Simulation summary

amorphous In-Zn-O with In:Zn = 1:1, Zn atom (bonded to 4 O at 1.94 to 2.00 Å), pristine, quenched model 6 by r2SCAN with semicore states (remark: such values missed their lab check; a learned potential made the glass) => quadrupole coupling C_Q of ⁶⁷Zn 29.1 MHz
NbSi2 in P6_222, Sn diffusing by the vacancy mechanism, replacing silicon, with a silicon-site vacancy as its partner by PBEsol on r2SCAN geometries (remark: not checked against measurements) => solute-vacancy binding energy (positive if they attract) 0.41 eV
reaction iPr-dad* → 2 CH3CH(CH3)NCH* on Al-terminated NiAl(100), iPr-dad: 1,4-diisopropyl-1,4-diazabutadiene by rev-vdW-DF2 (remark: not checked against measurements) => reaction energy (each species adsorbed separately) -0.91 eV
IrAl in Pm-3m, Fe diffusing by the vacancy mechanism, replacing iridium, with an iridium-site vacancy as its partner by optB86b-vdW on r2SCAN geometries (remark: not checked against measurements; an upper bound; activation energies built on it missed their lab check) => migration barrier (in all three dimensions) 4.43 eV, top of the highest hop in which the guest moves (above the lowest guest-vacancy pair) 3.40 eV
fluorinated wurtzite ZnO (10-10) surface with an F coverage of 11.9 nm⁻², ligand transfer F* + CH3OH → OCH3* + HF, which hands OCH3 to a top Zn atom (originally bonded to 4 F and 1 O), 1.34 nm² supercell by ωB97M-V//r2SCAN+rVV10 (remark: not checked against measurements; the surface is metastable, as it has a lower form) => adsorption energy before reaction (negative if bound) -0.95 eV, reaction energy (from the separated reactants to the separated products) -0.07 eV, reaction energy (from the separated reactants to the adsorbed products, before desorption) -0.39 eV, desorption energy of the gaseous product 0.32 eV
bare AlN(10-10), reaction N2H4 → NHNH2* + H* (dissociative adsorption), 0.93 nm² cell by r2SCAN+rVV10 => H-N distance at the transition state (a bond that the reaction forms) 1.43 Å, N-Al distance at the transition state (a bond that the reaction forms) 2.01 Å, H-N distance at the transition state (a bond that the reaction breaks) 1.24 Å, lower bound on the transition state's imaginary frequency 966 cm-1
decomposition of chemisorbed or physisorbed CH3CH(CH3)NH2 to surface-bound CH3CH(CH3)NH and H on Co/Si-terminated CoSi2(110) by rev-vdW-DF2 (remark: this method missed its lab check) => activation barrier from the adsorbed reactant 0.85 eV, energy of the transition state relative to the gas-phase reactant -0.44 eV
gas-phase reaction RuF5 + CH3OH → Ru(CH3O)F4 + HF by transition-state theory with Eckart tunneling on ωB97M-V//ωB97X-D3(BJ) (remark: this method missed its lab check on rates; in ωB97M-V at 300 °C it's limited by collisions, so only an upper bound; overstated, as the saddle lies below the reactants) => log10 of the reaction probability per collision (100 °C, high-pressure limit) 0.0, log10 of the reaction probability per collision (200 °C, high-pressure limit) 0.0, log10 of the reaction probability per collision (300 °C, high-pressure limit) 0.0, log10 of the reaction probability per collision (400 °C, high-pressure limit) 0.0
P42/nmc Hf0.5Zr0.5O2 containing 1.56% uncompensated V_O per O site, lattice-matched to the polar phase's (111) plane under 0% biaxial strain, own minimum-energy orientation, cation disorder from a single Hf16Zr16O63 SQS by HSE06 on r2SCAN+rVV10 geometries (remark: the same calculation in r2SCAN+rVV10 missed its lab check) => energy relative to the polar Pca21 film 52.1 meV per formula unit
rutile GeO2 in P4_2/mnm, Co substitutional on Ge (Co_Ge), spin state with total moment 2 μB for defect charge -1 and 3 μB for defect charge -2, metastable form of the defect at charge -1 by HSE06 (remark: a lower electronic state was found) => mass-weighted displacement ΔQ between the charge states (-1/-2) 1.24 amu^½ Å, largest displacement of an atom between the charge states (-1/-2) 0.12 Å
amorphous In-Zn-O with In:Zn = 1:5, O atom (of those within 4 Å) whose 1s level changes most at an O vacancy (charge +2) by LAK with a full core hole on r2SCAN geometries (remark: such values missed their lab check; a learned potential made the glass; some sites aren't minima in HSE06; some sites include a lasting rearrangement of the glass) => onset of the O K-edge absorption (where the cross-section reaches 0.25 Mb, with 1 eV broadening, calibrated to ZnO's measured peak, mean over the 9 sites where it's bonded to 4 Zn) 531.84 eV, centroid of the O K-edge absorption (over 528 to 548 eV, with 1 eV broadening, calibrated to ZnO's measured peak, mean over 25 sites) 538.44 eV, centroid of the O K-edge absorption (over 528 to 548 eV, with 1 eV broadening, calibrated to ZnO's measured peak, lowest of 25 sites) 538.07 eV, centroid of the O K-edge absorption (over 528 to 548 eV, with 1 eV broadening, calibrated to ZnO's measured peak, highest of 25 sites) 538.88 eV, scatter (1σ) of the centroid of the O K-edge absorption (over 25 sites) 0.22 eV, centroid of the O K-edge absorption (over 528 to 548 eV, with 1 eV broadening, calibrated to ZnO's measured peak, mean over the 3 sites where it's bonded to 2 In and 2 Zn) 538.28 eV
NH2 adsorbed on H-terminated Ge(111), with one H on each top Ge atom, coverage 0.80 per nm², reacted: NH3 (with H from the surface, unbound) by r2SCAN+rVV10 (remark: not checked against measurements; other products may be lower) => reactive adsorption energy from the gas (negative if exothermic) -1.85 eV
amorphous form of ZrF4, ligand transfer F* + TiCl4 → Cl* + TiFCl3, which hands Cl to a top Zr atom (originally bonded to 6 F), 1.39 nm² supercell by transition-state theory on r2SCAN+rVV10 (remark: this method missed its lab check on barriers; a higher saddle may lie on the way; one site of one small amorphous model; the products lie above the transition state) => log10 of the rate of crossing the barrier in s⁻¹ (from the gas at 1 Torr, per free site, 350 °C) 4.3
SiH3(NMe2) adsorbed on β-Si3N4(0001) with 6.0 Cl and 6.0 NH per nm², molecular adsorption, coverage 0.67 nm⁻² by r2SCAN+rVV10 => deformation energy of the surface 0.00 eV, deformation energy of the adsorbate 0.00 eV, interaction energy of the deformed adsorbate and surface -0.32 eV, nonlocal dispersion term of the adsorption energy -0.22 eV
single Cl adatom on a free-standing 2H-MoS2 monolayer biaxially strained by −2% (compressive) by HSE06 (remark: not checked against measurements) => binding energy of the free neutral atom to the sheet (positive if bound) 0.52 eV
one Br atom on free-standing graphene with a 21.8° tilt boundary of pentagons and heptagons by transition-state theory on HSE06-D3(BJ) on r2SCAN+rVV10 geometries (remark: not checked against measurements; bonds of the sheet break open; a lower site may be missing; the atom probably desorbs more easily than it passes; rough, by a factor of ten or more; no tunnelling) => log10 of the rate of crossing the barrier through the sheet in s⁻¹ (from where it lands, 25 °C) -175.8, log10 of the rate of crossing the barrier through the sheet in s⁻¹ (from where it lands, 400 °C) -71.9